Within r2SCAN, Ga2V6C in I4/mmm (+1.5% (100) biaxial strain) is found to have a lattice parameter c of 7.046 Å, a density of 6.588 g/cc, a mean nearest-neighbor separation of 2.161 Å, a shortest bond length from C to its first coordination sphere of 1.984 Å and a d_max from C to its first coordination shell of 2.037 Å.

InAl2N2As in P3m1 was studied in r2SCAN, where its real refractive index (193 nm) equals 1.690 and its extinction coefficient k at 193 nm equals 1.206.

CuCo7Ta3Nb in P3m1 (shear strain of +1.5% between the [1-100] and [0001] directions) was studied in PBEsol, where its D(E) averaged from about 0.4 eV below to about 0.4 eV above E_F equals 1.345 states/eV per atom, its near-E_F spin polarization equals -7.88 %, its maximum spin magnetic moment on a single atom equals 0.762 μB, its strain energy equals 0.592 meV per atom and its τ equals 1.035 GPa.

Within MACE-MPA-0 (machine-learned potential), AgCoLa2Mg in P4/mmm is found to have a G_Hill of 15.32 GPa, a modulus of elasticity (Hill average) of 40.56 GPa, a second-order elastic constant C11 of 56.93 GPa, a second-order elastic constant C12 of 29.75 GPa, a second-order elastic constant C13 of 23.39 GPa and a second-order elastic constant C33 of 79.90 GPa.

Ga12Ni3CuNb8 in R-3m was studied in PBEsol, where its D(E) averaged from about 0.4 eV below to about 0.4 eV above E_F equals 0.475 states/eV per atom.

Fe3Mn13 in Amm2 was studied in PBEsol (remark: doubtful), where its D(E) averaged from about 0.4 eV below to about 0.4 eV above E_F equals 1.229 states/eV per atom, its near-E_F spin polarization equals -9.16 % and its maximum spin magnetic moment on a single atom equals 1.429 μB.

C54 titanium disilicide in Fddd (shear strain of +1.5% between the [100] and [001] directions) was studied in MS-B86bl, where its D(E) averaged from about 0.2 eV below to about 0.2 eV above E_F equals 0.355 states/eV per atom, its strain energy equals 1.074 meV per atom and its τ equals 1.654 GPa.

ordered Mg2Sn0.5Si0.5O4 in P3m1 (+2% uniaxial strain parallel to [1-100]) was studied in HSE06+BSE, where its binding energy E_b of the lowest-energy direct exciton equals 0.766 eV and its RI at 589 nm (incl. excitons) equals 1.855.

Within r2SCAN, TaSi3C2Ge2 in P-4m2 is found to have a formation energy from the elements of 0.16 eV atom⁻¹.

Within HSE06, Sr2Se3 in P-1 is found to have a bulk modulus of 41 GPa.

TiAg2K2Se4 in C222 was studied in PBEsol, where its E_onset (α = 10 μm⁻¹) equals 2.075 eV, its reflectivity R(λ = 589 nm) equals 30.89 %, its real refractive index (589 nm) equals 3.416, its extinction coefficient k at 589 nm equals 0.519, its real refractive index (193 nm) equals 2.097 and its extinction coefficient k at 193 nm equals 1.477.

ordered Ga0.5Al0.5P0.5As0.5 in Pmm2 (+2.25% (100) biaxial strain) was studied in GFN1-xTB (tight binding), where its strain energy equals 8.801 meV per atom and its mean in-plane stress (negative in compression) equals 2.750 GPa.

Ca2CdPBi in Cmc21 was studied in LDA (remark: doubtful: the gap is so narrow that the bands may be crossed or inverted), where its theoretical E_g equals 0.14 eV.

Ni3Pd in C2/m (NSP calculation) was studied in LDA, where its Fermi-surface average of v_F equals 1.735 10⁵ m/s.

Ba2SBr2 in R-3m was studied in HSE06, where its theoretical E_g equals 4.28 eV.

YZnPTe in R-3m was studied in rev-vdW-DF2, where its formation energy from the elements equals -0.89 eV atom⁻¹.

Within HSE06+D3(BJ), C6H2F4O2 in P21/c (+2% biaxial strain in the (010) plane) is found to have an electron band mass of 0.61 m0.

Within r2SCAN, YTiAu6 in P1 (P1 order with 67% unlike pairs) is found to have a density of 14.90 g/cc, a mean nearest-neighbor separation of 2.824 Å, an a-axis length of 6.942 Å, a b of 7.826 Å and a lattice parameter c of 9.221 Å.

TlKCl2 in R-3m was studied in r2SCAN, where its bulk modulus equals 21 GPa.

Within WC, W8Pt in I4/mmm is found to have a D(E) averaged from about 0.2 eV below to about 0.2 eV above E_F of 0.821 states/eV per atom.

Ba2BiTaO6 in C2/m (-1.5% uniaxial strain along [010]) was studied in PBEsol, where its V/N equals 15.4 Å³/atom.

Zn3Cd3S2Se4 in Pm (+0.8% (001) biaxial strain) was studied in PET-MAD-S 1.6 (machine-learned potential), where its strain energy equals 0.976 meV per atom and its mean in-plane stress (negative in compression) equals 0.792 GPa.

Within EV93, TlMnBr3 in Pm-3m is found to have a total magnetic moment per atom of 0.00 μB/atom.

Cs3Bi (cesium bismuthide) in P63/mmc was studied in r2SCAN, where its density equals 4.272 g/cc, its mean nearest-neighbor separation equals 3.939 Å, its a-axis length equals 6.757 Å, its lattice parameter c equals 11.95 Å and its average distance from the Cs site to its first coordination shell equals 4.282 Å. When Cs3Bi (phase not stated) is measured, the density is 5 g/cm³ (X-ray density).